With optB86b-vdW, we obtain for Ca2O2BrCl2 (space group C2/m) (remark: doubtful: it includes the strain energy of another functional's geometry) a mixing enthalpy with respect to C2/m Ca2O2Cl3 and C2/m Ca2O2Br3 of -25.43 meV/atom.